Computed values

polar orthorhombic (Pca21) Hf0.5Zr0.5O2 with Ge on 6.25% of the cation sites, (001) film at -2% biaxial strain, one quasi-random Hf15Zr15Ge2O64 cell, single domain, axis 1 the long one and 3 along the polarization as counted from fluorite / DFT-LDA (remark: not checked against measurements) / piezoelectric constant e33: -1.26 C/m² / piezoelectric constant e31: -1.15 C/m² / piezoelectric constant e32: -1.85 C/m² / piezoelectric constant e15: -0.09 C/m² / piezoelectric constant e24: 0.91 C/m²
amorphous In-Ga-Zn oxide (In:Ga:Zn = 1:2:1), Ga atom (bonded to 4 O and 1 H; to 4 O without the defect; 2.06 Å from the defect) at an O vacancy holding two H (charge +2; as one H on metal and a hydroxyl; the missing O was bonded to 2 In, 1 Ga and 1 Zn; nearest metals Zn at 2.0 Å, Ga at 2.1 Å, In at 2.5 Å, In at 2.9 Å and Ga at 3.2 Å) / LAK on r2SCAN geometries (remark: such values missed their lab check; a learned potential made the glass) / quadrupole coupling C_Q of ⁷¹Ga: -14.2 MHz
amorphous form of Ga2O3, Ga atom (bonded to 5 O; to 4 O without the defect; 2.41 Å from the defect) at interstitial H (charge +1; as a hydroxyl; nearest metals Ga at 2.4 Å, Ga at 2.5 Å, Ga at 2.8 Å, Ga at 3.3 Å and Ga at 3.3 Å) / LAK on r2SCAN geometries (remark: such values missed their lab check; a learned potential made the glass; includes a lasting rearrangement of the glass; the sign means little, as η is near 1) / quadrupole coupling C_Q of ⁷¹Ga: -20.2 MHz
gas-phase reaction Zn(OEt)2 + HF → ZnF(OEt) + EtOH / transition-state theory on CCSD(T)//PBE0-D3(BJ) (remark: not checked against measurements; the saddle lies below the separated products; the reactants first form a complex; the barrier from the reactants' complex may be much higher) / log10 of the rate per molecule in s⁻¹ under 100 Pa of the co-reactant (300 °C): 6.8 / log10 of the rate per molecule in s⁻¹ under 100 Pa of the co-reactant (400 °C): 6.1
gas-phase dissociation NEtMe → CH3CH2NCH2 + H, parent molecule: ethylmethylaminyl radical / PBE0-D3(BJ)//ωB97X-D3(BJ) (remark: not checked against measurements) / bond dissociation energy at 0 K: 1.58 eV
GaN (10-10) surface, NH2:Ga = 1:1 and H:N = 1:1 in the top layer, NH2 on Ga and H on N, reaction N-H* + GaMe3 → N-GaMe2* + CH4 (first ligand exchange), 0.99 nm² cell / HSE06-D3(BJ)//r2SCAN+rVV10 (remark: not checked against measurements) / adsorption energy before reaction (negative if bound): -1.21 eV / reaction energy (from the separated reactants to the separated products): -1.40 eV / reaction energy (from the separated reactants to the separated products, at the best site found): -1.85 eV / reaction energy (from the separated reactants to the adsorbed products, before desorption): -1.62 eV / desorption energy of the gaseous product: 0.22 eV
a shorted capacitor of polar (Pca21) ZrO2 (001) between Nb(110) electrodes, 8 cation planes thick, bcc Nb strained to fit the film, abrupt single-domain model, polarization counted from cubic fluorite / PBEsol on r2SCAN+rVV10 geometries (remark: not checked against measurements) / out-of-plane electric field in the film (negative if it opposes the polarization): -1.4 MV/cm
isolated neutral Mg–Se atom pair, lowest electronic state found, head-on collision, by centre-of-mass energy / scalar-relativistic Hartree-Fock (remark: not checked against measurements) / distance of closest approach (at 1 eV): 1.918 Å / distance of closest approach (at 3 eV): 1.758 Å / distance of closest approach (at 10 eV): 1.518 Å / distance of closest approach (at 30 eV): 1.228 Å / distance of closest approach (at 100 eV): 0.915 Å / distance of closest approach (at 300 eV): 0.691 Å
O substituting for one Ni atom at a depth of 4.3 Å in Al-terminated NiAl(100), O relaxes off the site / rev-vdW-DF2 (remark: this method missed its lab check on pure metals; the clean slab may be magnetic) / substitution energy (O taken from gaseous H2O minus H2, Ni returned to ferromagnetic solid Ni): 0.95 eV
a-InGaZnO (In:Ga:Zn = 1:1:2), O atom (of a hydroxyl; neighbours Ga at 1.88 Å (which has 4 O), Zn at 2.04 Å (4 O); H at 0.981 Å; 0.98 Å from the defect) at interstitial H (charge +1; as a hydroxyl; nearest metals Ga at 2.3 Å, Zn at 2.4 Å, Ga at 2.7 Å, Zn at 2.9 Å and Ga at 3.6 Å) / LAK with a full core hole on r2SCAN geometries (remark: such values missed their lab check; a learned potential made the glass) / shift of the onset of the O K-edge absorption (relative to the same atom without the defect): 1.69 eV / shift of the centroid of the O K-edge absorption (relative to the same atom without the defect): 0.33 eV
clean Cu(111) surface, reaction Mo(NtBu)2(NMe2)2 → Mo(NtBu)2(NMe2)* + NMe2* (Mo(NtBu)2(NMe2)2 = bis(tert-butylimido)bis(dimethylamido)molybdenum), 1.48 nm² cell / rev-vdW-DF2//r2SCAN+rVV10 (remark: not checked against measurements) / reaction energy (from the separated reactants to the adsorbed products, with the surface annealed): -1.52 eV
low quartz (SiO2), defect pair of sulfur substituting for oxygen and gallium substituting for silicon, charge -1, atom: Ga with 3 O at 1.80 to 1.82 Å and 1 S at 2.20 Å, part of the defect / HSE06 ΔSCF on r2SCAN geometries (remark: such values missed their lab check, which had only other elements) / core-level Ga 2p binding-energy shift (relative to Ga on Si's site at charge -1): 0.00 eV